Within r²SCAN, Ti5WCo4 [P4/mmm] (at 10 GPa) is found to have a calculated band-gap energy of 0.00 eV.
Within GGA-PBEsol, ordered Si2.5Ge0.5Sb4 [Cc, No. 9] is found to have a calculated band-gap energy of 0.00 eV.